Computed values

When the first transition state in the aqueous cleavage of the Si-O bond of Si(CH3)(OH)2-OSiH3 (a cluster model of a low-k organosilicate) by F⁻ (6 further explicit waters, etchant at 1 mol/L, associative path; at this point: Si-F forms) is calculated with ωB97M-V/SMD//B3LYP-D4, the Si-O Wiberg bond order (bond to the leaving group) is 0.61, the partial charge on the central Si from IAO population analysis is 1.79 e, the IAO atomic charge on the departing O atom is -1.01 e and the Wiberg index of the developing Si···F bond is 0.23.
We ran ωB97M-V/SMD//B3LYP-D4 on the first intermediate in the aqueous cleavage of the Si-O bond of SiF3-OZr(OH)3 (a cluster model of a silicate of Zr) by acid hydrolysis with H3O⁺ (3 further explicit waters, etchant at 1 mol/L, associative path; at this point: adduct) and found that its Si-O Wiberg bond order (bond to the leaving group) is 0.71, its partial charge on the central Si from IAO population analysis is 1.99 e and its IAO atomic charge on the departing O atom is -0.88 e.